Calculations on ScTiBe₁₀ (P6/mmm, no. 191) with r²SCAN yield a shear modulus of 122 GPa and a Young modulus of 274 GPa.
Calculations on Hf₄CoSi (P4/mcc, no. 124) with r²SCAN yield a shear modulus of 44 GPa and a Young modulus of 120 GPa.
With PBEsol, we obtain for Li₁₂Al₃Si₄ (I-43d, no. 220) a shear modulus of 12 GPa and a Young modulus of 32 GPa.
With r²SCAN, we obtain for double perovskite Sr₂ScSbO₆ (P2₁/c, no. 14) a shear modulus of 88 GPa and a Young modulus of 224 GPa.
Calculations on Ca3YO4 (I4/mmm) with PBEsol yield a shear modulus of 87 GPa and a Young modulus of 213 GPa.
With r2SCAN+rVV10, we obtain for Sr₂Mg₂Sb₃ (C2/m, no. 12) a shear modulus of 26 GPa and a Young modulus of 64 GPa.
With r²SCAN, we obtain for AgAlGe₂As₄ (I-4, no. 82) a shear modulus of 36 GPa and a Young modulus of 91 GPa.
With r²SCAN, we obtain for TlCoTe₂ (P-3m1, no. 164) a shear modulus of 26 GPa and a Young modulus of 65 GPa.
With r²SCAN, we obtain for Sc₂MgB₆ (P6/mmm, no. 191) a shear modulus of 183 GPa and a Young modulus of 412 GPa.
With r²SCAN, we obtain for Au₄Be₂Bi (Cmcm, no. 63) a shear modulus of 29 GPa and a Young modulus of 77 GPa.
Calculations on YSc₂N₃ (P-3m1, no. 164) with r²SCAN yield a shear modulus of 147 GPa and a Young modulus of 353 GPa.
Calculations on Zr₂Co₆B (Fm-3m, no. 225) with r²SCAN yield a shear modulus of 90 GPa and a Young modulus of 236 GPa.
Calculations on ZnSnO₂ (Pnnm, no. 58) with r2SCAN+rVV10 yield a shear modulus of 23 GPa and a Young modulus of 58 GPa.
Calculations on ZnMn₂O₃ (Imm2, no. 44) with r2SCAN+U yield a shear modulus of 30 GPa and a Young modulus of 83 GPa.
With r²SCAN, we obtain for BeAl₂GeN₄ (I-42m, no. 121) a shear modulus of 137 GPa and a Young modulus of 337 GPa.
Calculations on BaCu₃Sn₄O₁₂ (Im-3, no. 204) with r2SCAN+U yield a shear modulus of 97 GPa and a Young modulus of 251 GPa.
With r²SCAN, we obtain for VMoC₂ (P6₃/mmc, no. 194) a shear modulus of 191 GPa and a Young modulus of 480 GPa.
Calculations on Zn₂AsSe (P-4m2, no. 115) with r²SCAN yield a shear modulus of 23 GPa and a Young modulus of 62 GPa.
Calculations on In₄Al₃P₇ (I-4m2, no. 119) with r²SCAN yield a shear modulus of 41 GPa and a Young modulus of 104 GPa.
Calculations on V₅ReN₃ (Cm, no. 8) with r²SCAN yield a shear modulus of 143 GPa and a Young modulus of 370 GPa.
Calculations on MgZr₆In (Fm-3m, no. 225) with r²SCAN yield a shear modulus of 51 GPa and a Young modulus of 128 GPa.
Calculations on B₂O₃ (Ia-3, no. 206) with r²SCAN yield a shear modulus of 3 GPa and a Young modulus of 8 GPa. As measured, B2O3 (amorphous) has a Young's modulus of 17 GPa. As measured, B2O3 (amorphous, glass) has a shear modulus of 6.7 GPa (ultrasonic).
With r²SCAN, we obtain for TaBe₃ (R-3m, no. 166) a shear modulus of 152 GPa and a Young modulus of 351 GPa.
Calculations on CuSc₂Te₄ (Fd-3m, no. 227) with r²SCAN yield a shear modulus of 17 GPa and a Young modulus of 47 GPa.